Computed values

crystal; symmetry; functional; result
LaPt4Al; Cmmm; r²SCAN; E_form -1.1 eV atom⁻¹
V6MnRh; Amm2, #38; r²SCAN; compression modulus 156 GPa
BaMg5Si3; Cmcm, #63; r²SCAN; E_form -0.3 eV atom⁻¹
Cs2TlHCl6; I4mm, #107; r²SCAN; bandgap (r2SCAN, SOC not included) 2.48 eV
K3Tl2RhO6; C2/m, #12; r²SCAN + spin-orbit coupling; "valence-band spin splitting 0.00 meV; spin-splitting parameter α of the valence band 0.00 eV Å; energy separation of the spin-split conduction bands 0.00 meV; SOC-induced spin-splitting parameter α (conduction band) 0.00 eV Å"
Ba6Rh2PBr3; C2/m; r²SCAN+rVV10; average electron effective mass 1.40 m₀
Mg3CrN4; Pmn21, #31; HSE06; "computed direct band gap 3.06 eV; computed band-gap energy (incl. SOC) 2.91 eV"
Rb3NaIr2O9; P63/mmc, #194; r²SCAN; "partial DOS of Ir 5d states at E_F per eV and Ir atom 1.50; partial DOS of O 2p states at E_F per eV and O atom 0.55"
Ho2FeGa8; P4/mmm, #123; r²SCAN; maximum atomic-sphere spin moment excluding 4f moments 2.02 μ_B
La3Pt8Zn; R3m, #160; r²SCAN; ρλ figure of merit along the worst transport axis 26.3 ×10⁻¹⁶ Ω m²
vanadium ditelluride (VTe2); C2/m, #12; r²SCAN+rVV10; "saturation magnetic polarisation J_s 0.21 T; spin polarisation at the Fermi level 45 %"
Cs2MnZr3O8; R3m, #160; r²SCAN+U shifted to the HSE06 gap; "direct optical absorption onset E_onset at 1 μm⁻¹ 4.24 eV; computed absorption edge offset above E_g 0.26 eV; direct optical absorption onset E_onset at 10 μm⁻¹ 5.50 eV; optical absorption coefficient for vertical transitions at a wavelength of 589 nm 0.00 per μm; ideal solar cell efficiency η (thickness L = 0.5 μm, direct absorption) 0.0 %"
HfTi2Ni3PdAs4; Pm, #6; r²SCAN; "average Bader charge of Hf 1.65 e; average Bader charge of Ti 1.45 e; average Bader charge of Ni -0.15 e; average Bader charge of Pd -0.62 e; average Bader charge of As -0.87 e"
CaCdMnF6; P42nm, #102; r²SCAN+U; "V_zz(Mn) 2.57 ×10²¹ V/m²; manganese electric field gradient (EFG) asymmetry parameter 0.24; magnitude of the Mn quadrupole coupling constant 20.5 MHz; position of the highest-frequency peak in the manganese NQR spectrum 6.07 MHz"
Ta2NbAu; Cmmm; r²SCAN; "partial DOS of Ta 5d states at E_F per eV and Ta atom 0.76; partial DOS of Nb 4d states at E_F per eV and Nb atom 0.69; partial DOS of Au 5d states at E_F per eV and Au atom 0.11"
gamma-Na2B4O7; P-1; r²SCAN shifted to the HSE06 gap; "principal refractive index at 589 nm (13° from a) 1.53; refractive index n at 23° from [010] (λ = 589 nm) 1.55; refractive index (589 nm, 40° from c) 1.57"